Calculated properties

- TaCo2Rh (P4/mmm): r2SCAN + spin-orbit coupling Ta orbital magnetic moment (spin quantization axis along c) -0.015 μB, Rh orbital magnetic moment (spin quantization axis along c) -0.008 μB, m_orb(Ta) for M ∥ a -0.013 μB
- trigonal In1 Mo2 O8 V1 (P-3m1, trigonal): r2SCAN + spin-orbit coupling orbital magnetic moment of vanadium with spins along [−0.07 −0.14 1] -0.038 μB
- monoclinic Ge1 Na1 Se3 V1 (P21/m, monoclinic): r2SCAN + spin-orbit coupling orbital magnetic moment of vanadium with spins along [0.09 0 1] -0.016 μB
- orthorhombic Co1 Ti1 Zn2 (Pmmn, orthorhombic): r2SCAN + spin-orbit coupling Ti orbital moment for magnetization along the b axis -0.018 μB, Ti orbital magnetic moment (spin quantization axis along c) -0.007 μB, Co orbital magnetic moment (spin quantization axis along c) 0.058 μB
- hexagonal Fe1 Ga5 La3 (P-62m, hexagonal): r2SCAN + spin-orbit coupling La orbital magnetic moment (spin quantization axis along c) -0.004 μB, Fe orbital magnetic moment (spin quantization axis along c) 0.064 μB, La orbital moment for magnetization along the b axis -0.002 μB, Fe orbital moment for magnetization along the b axis 0.059 μB
- hexagonal Bi2 Cr1 Sc6 (P-62m, hexagonal): r2SCAN + spin-orbit coupling Cr orbital magnetic moment (spin quantization axis along c) -0.015 μB, Bi orbital magnetic moment (spin quantization axis along c) 0.007 μB, m_orb(Cr) for M ∥ a -0.016 μB, m_orb(Bi) for M ∥ a 0.008 μB
- tetragonal Co1 Ni1 Rh1 (I4mm, tetragonal): r2SCAN + spin-orbit coupling Rh orbital magnetic moment (spin quantization axis along c) 0.057 μB, m_orb(Rh) for M ∥ a 0.066 μB
- orthorhombic Ca1 Ni10 Y1 (Pmmm, orthorhombic): r2SCAN + spin-orbit coupling m_orb(Y) for M ∥ a -0.005 μB, Y orbital moment for magnetization along the b axis -0.004 μB
- hexagonal Fe1 Te2 Ti6 (P-62m, hexagonal): r2SCAN + spin-orbit coupling Fe orbital magnetic moment (spin quantization axis along c) 0.036 μB, m_orb(Fe) for M ∥ a 0.033 μB
- orthorhombic B4 Cr2 W1 (Immm, orthorhombic): r2SCAN + spin-orbit coupling orbital magnetic moment of tungsten with spins along [1 0 −0.80] -0.003 μB, orbital magnetic moment of chromium with spins along [1 0 −0.80] 0.017 μB
- orthorhombic Co1 Cu1 Pt1 Ti1 (Pmmm, orthorhombic): r2SCAN + spin-orbit coupling Ti orbital magnetic moment (spin quantization axis along c) -0.013 μB, Co orbital magnetic moment (spin quantization axis along c) 0.040 μB, Ti orbital moment for magnetization along the b axis 0.009 μB, Co orbital moment for magnetization along the b axis 0.051 μB
- cubic Co4 La3 Sn4 (I-43m, cubic): r2SCAN + spin-orbit coupling Sn orbital moment for magnetization along the b axis -0.002 μB, m_orb(Sn) for M ∥ a -0.002 μB
- hexagonal As1 Mn1 Zr1 (P-62m, hexagonal): r2SCAN + spin-orbit coupling m_orb(Mn) for M ∥ a 0.022 μB, Mn orbital magnetic moment (spin quantization axis along c) 0.026 μB
- Fe3Pt (Pmmm): r2SCAN + spin-orbit coupling Pt orbital magnetic moment (spin quantization axis along c) 0.099 μB
- GdAlO3 (Imma): r2SCAN + spin-orbit coupling Gd orbital magnetic moment (spin quantization axis along c) 0.015 μB, m_orb(Gd) for M ∥ a 0.014 μB
- L10 FeNi (P4/mmm): r2SCAN + spin-orbit coupling Fe orbital magnetic moment (spin quantization axis along c) 0.053 μB, m_orb(Fe) for M ∥ a 0.049 μB